* Li7AuN2 (space group #65), O substitutional on N (O_N), 1 out of 12: mBEEF (remark: doubtful: it includes the strain energy of another functional's geometry) substitution energy E_sub -4.43 eV
* MgGa3 (space group I4/mmm), Li substituting for Ga (site 1 of 2), 3.7% Li: r2SCAN cell parameter a 4.104 Å, lattice parameter c 8.444 Å, mean dopant–neighbour distance over the 12 closest atoms 2.914 Å, lattice volume change on a per-atom basis -0.326 %
* In3BiSSeTe4 (space group #8): LDA atomic volume 27.8 Å3/atom
* NiCu2 (space group #164), neutral Cu antisite on the Ni site (Cu_Ni), supercell of 27 atoms: r2SCAN (remark: doubtful) M_tot per cell 2.936 μ_B
* Pu2Pt (space group #62), (001) face, 4.6 Å thick film: PBEsol specific surface energy 1.09 J/m2
* TaMoN (space group P4/nmm), (110) surface, 10.8 Å film: r2SCAN+SOC density of states N(E) averaged over approximately EF ± 0.2 eV 0.351 states/eV per atom
* Zr2VTe6, sheet: TM density of states N(E) averaged over approximately EF ± 0.4 eV 0.517 states/eV per atom, spin polarisation near the Fermi level 38.19 %, max. atomic spin moment ms 1.461 μ_B
* NbSi26C27 (space group #216): r2SCAN cell parameter a 13.13 Å
* Pb3S2Te (space group #15): LDA theoretical electronic band gap 0.42 eV
* MnCu2Zn6 (space group #12), (010) face, 5.7 Å thick film: vdW-DF-cx (remark: not the ground state) magnetization M 0.40 Bohr magnetons per atom
* Si5CGe4 (space group Cm), (010) surface, 3.7 Å film: LDA E_vac − E_CBM 4.39 eV
* Sc2In2GaN5 (space group R-3m), neutral N vacancy (next to 6 In), 30-atom cell, from the pure elements: r2SCAN+rVV10 energy of formation 2.55 eV
* Mg4AuSn (space group #166), Zn substitutional on Mg (Zn_Mg) (10-fold site), 1 out of 16: r2SCAN+rVV10 density of states N(E) averaged over approximately EF ± 0.4 eV 0.354 states/eV per atom
* Ti3Ru (space group #63), (010) face, 17.7 Å thick film: PBEsol electron work function 4.19 eV
* Pt5Pd2Zn (space group #139): HSE06 density of states N(E) averaged over approximately EF ± 0.4 eV 0.658 states/eV per atom
* GeSi11C2 (space group #160): r2SCAN cell parameter a 3.652 Å, lattice parameter c 63.44 Å